* Pt1 Se1 Te1, sheet, biaxial in-plane strain ε = +0.5%: PBE+D3(BJ) mean distance to the nearest neighbour 2.613 Å, height between the outermost atoms 12.67 Å, shortest distance from Pt to its first shell of neighbours 2.592 Å, longest distance from Pt to its first shell of neighbours 2.651 Å
* ordered AlAs0.25Sb0.75 [P-4m2], keeping the Ga4AsSb3 lattice: DFT-PBE mean distance to the nearest neighbour 2.629 Å, mean distance from the Al site to its 4 nearest neighbours 2.645 Å
* SnMoSe4 [P-6m2], +2.25% biaxial strain in the (0001) plane, other dimensions held: rev-vdW-DF2 mean distance to the nearest neighbour 2.674 Å, shortest distance from Mo to its first shell of neighbours 2.614 Å, longest distance from Mo to its first shell of neighbours 2.614 Å
* Co3 Cr1 Se4 Tl2 [P-4m2], +1.2% [110]/[001] shear strain: rev-vdW-DF2 (remark: doubtful) mean distance to the nearest neighbour 2.543 Å, shortest distance from Se to its first shell of neighbours 2.340 Å, longest distance from Se to its first shell of neighbours 2.392 Å
* Bi1 Ga1 Sn1 Te4 [R3m], keeping the SnBiSbTe4 lattice: rev-vdW-DF2 mean distance to the nearest neighbour 3.046 Å, mean distance from the Ga site to its 6 nearest neighbours 3.027 Å
* Hf3 N6 Ta1 Ti2 [C2/m], biaxially strained by -4.5% in the (001) plane, cell otherwise fixed: DFT-r2SCAN mean distance to the nearest neighbour 2.107 Å, shortest distance from Hf to its first shell of neighbours 2.112 Å, longest distance from Hf to its first shell of neighbours 2.194 Å
* B4 V3 [Immm], biaxially strained by +1.6% in the (001) plane, cell otherwise fixed: DFT-PBEsol mean distance to the nearest neighbour 1.963 Å, shortest distance from B to its first shell of neighbours 1.730 Å, longest distance from B to its first shell of neighbours 1.771 Å
* ordered Ge2.5Si0.5N4 [R-3m], biaxially strained by -2.4% in the (0001) plane, cell otherwise fixed: DFT-PBEsol mean distance to the nearest neighbour 1.875 Å, shortest distance from Ge to its first shell of neighbours 1.855 Å, longest distance from Ge to its first shell of neighbours 1.966 Å
* Co4HfNbSi4 [Cmmm], +2.4% biaxial strain in the (010) plane, other dimensions held: DFT-PBE mean distance to the nearest neighbour 2.393 Å, shortest distance from Hf to its first shell of neighbours 2.914 Å, longest distance from Hf to its first shell of neighbours 3.078 Å
* Al1 Co1 Pt1 [P3m1], keeping the CoPtNi lattice: DFT-PBEsol mean distance to the nearest neighbour 2.464 Å, mean distance from the Al site to its 12 nearest neighbours 2.562 Å
* Al2PSb [P3m1], -3% uniaxial strain along [11-20], other dimensions held: DFT-PBEsol mean distance to the nearest neighbour 2.429 Å, shortest distance from Sb to its first shell of neighbours 2.568 Å, longest distance from Sb to its first shell of neighbours 2.645 Å
* PtSTe [P-6m2], on the lattice of TaSTe: PBE+D3(BJ) mean distance to the nearest neighbour 2.597 Å, mean distance from the Pt site to its 6 nearest neighbours 2.597 Å
* ordered W0.5Mo0.5STe [P3m1], +1.6% strain along the [1-100] axis, no transverse cell relaxation: rev-vdW-DF2 mean distance to the nearest neighbour 2.534 Å, shortest distance from Mo to its first shell of neighbours 2.438 Å, longest distance from Mo to its first shell of neighbours 2.728 Å
* Bi2 Hf1 O6 Pb1 [R3], keeping the PbBi2TiO6 lattice: DFT (LDA) mean distance to the nearest neighbour 2.137 Å, mean distance from the Hf site to its 6 nearest neighbours 2.072 Å
* indium monoselenide, sheet, biaxial in-plane strain ε = +0.5%: DFT-PBE mean distance to the nearest neighbour 2.680 Å, height between the outermost atoms 5.354 Å, shortest distance from Se to its first shell of neighbours 2.680 Å, longest distance from Se to its first shell of neighbours 2.680 Å
* Mn2SSe [P21/m], on the lattice of Fe2SSe: DFT-PBE mean distance to the nearest neighbour 2.377 Å, mean distance from the Mn site to its first shell of neighbours 2.629 Å
* CoRhAl2 [Imm2], on the lattice of CoNiAl2: DFT-PBE mean distance to the nearest neighbour 2.447 Å, mean distance from the Rh site to its first shell of neighbours 2.587 Å
* VNbN2 [P-3m1], on the lattice of VMoN2: DFT-PBEsol mean distance to the nearest neighbour 2.075 Å, mean distance from the Nb site to its 6 nearest neighbours 2.173 Å
* ordered TaMoS2.5Se1.5 [Pm], biaxially strained by +1% in the (001) plane, cell otherwise fixed: PBE+D3(BJ) mean distance to the nearest neighbour 2.461 Å, shortest distance from Mo to its first shell of neighbours 2.420 Å, longest distance from Mo to its first shell of neighbours 2.559 Å
* C1 N1 Zr2 [P4/mmm], biaxially strained by +2.4% in the (001) plane, cell otherwise fixed: DFT-PBE mean distance to the nearest neighbour 2.325 Å, shortest distance from N to its first shell of neighbours 2.325 Å, longest distance from N to its first shell of neighbours 2.383 Å
* Sr1 Te6 Zr1, sheet, biaxial in-plane strain ε = +0.75%: DFT-PBEsol mean distance to the nearest neighbour 3.078 Å, height between the outermost atoms 9.104 Å, shortest distance from Zr to its first shell of neighbours 2.948 Å, longest distance from Zr to its first shell of neighbours 3.197 Å
* ordered In0.5Ga0.5P0.75Sb0.25 [Amm2], +1.5% [001]/[010] shear strain: DFT-PBEsol mean distance to the nearest neighbour 2.461 Å, shortest distance from P to its first shell of neighbours 2.388 Å, longest distance from P to its first shell of neighbours 2.607 Å
* In3GaP4 [P-43m], -3.6% uniaxial strain along [110], other dimensions held: DFT-PBEsol mean distance to the nearest neighbour 2.409 Å, shortest distance from P to its first shell of neighbours 2.346 Å, longest distance from P to its first shell of neighbours 2.515 Å
* Eu1 Ge2 Zn2 [P4/nmm], +4.5% [110]/[001] shear strain: DFT-PBE mean distance to the nearest neighbour 2.667 Å, shortest distance from Eu to its first shell of neighbours 3.287 Å, longest distance from Eu to its first shell of neighbours 3.522 Å